Simulation summary

Within r2SCAN+rVV10, anatase TiO$_{2}$:Sc,Li (1 Sc replacing Ti, 1 interstitial Li, 16-formula-unit cell) (minimum-energy arrangement among those tried, cell and ions relaxed to zero stress, Pmm2) (remark: not checked against measurements) is found to have an average Sc bond length of 2.056 Å, a minimum Sc bond distance d$_{min}$ of 2.024 Å, an effective coordination number (ECoN) of Sc of 5.8, a maximum Sc displacement from the ideal position of 0.01 Å, an average Ti bond length of 1.948 Å and a minimum Ti bond distance d$_{min}$ of 1.883 Å.